{"formula": "Ti6ZnSb", "sg": "Pm-3", "xc": "r2SCAN meta-GGA", "net spin moment (with spin-orbit coupling) [μB per formula unit]": 1.00}